Computed values

[r²SCAN] Ce3Ni4Si4 (I4/mmm): magnetization M = 0.22 μ_B/atom
[DFT-LDA] Li2CdSiO4 (Pmn21): enthalpy of formation = -2.46 eV/atom
[r²SCAN] CaAuPb (F-43m), (331)-oriented surface: γ_surf = 0.75 J m-2
[HSE] lithiated spinel LCO: computed min. direct gap = 4.36 eV
[r²SCAN] Ca5Pt2Sb (I4/mcm), interstitial H atom (H_i): interstitial hydrogen binding energy = 0.94 eV, volume change on inserting one H atom = -5.2 Å^3, change in total magnetic moment of the cell on adding one H atom = 0.00 μ_B
[r²SCAN+rVV10] PbHfSe3 (Pnma): magnetization M = 0.00 μ_B/atom
[r²SCAN] Mn2RhGe2 (P-6m2): enthalpy of formation = -0.30 eV/atom
[our DFT code (PBE)] Cu-covered Rh(111) held at 100 °C under 10000 Pa (remark: counted from water less hydrogen): energy of adsorbed oxygen = 0.65 eV
[r²SCAN+rVV10] Ta7Mo2In (Cmcm): crystal density = 14.55 g/cc, atomization energy per atom = 7.36 eV/atom, density of states at the Fermi level = 0.82 per eV per atom
[VASP (PBEsol)] WS2 doped to 10^20.7 cm⁻³ with niobium and grown at 1100 °C in 10^0 bar of hydrogen with the anion chemical potential a fraction 0.75 of the way from the anion-poor to the anion-rich limit (remark: hydrogen from H2 or its compound with the anion, whichever gives it the lower chemical potential): log₁₀ of the valence-band hole concentration in cm⁻³ = 20.70, dopant chemical potential relative to saturation = -0.162 eV
[VASP (LDA)] In displaced from its lattice site in GaN: displacement energy Ed = 26.8 eV, minimum incident electron energy to displace an atom = 791 keV, recombination barrier = 0.116 eV, pair relaxation volume = 16.9 Å^3
[r²SCAN+U+rVV10] FeMoO4Cl (P4/nmm): enthalpy of formation = -1.67 eV/atom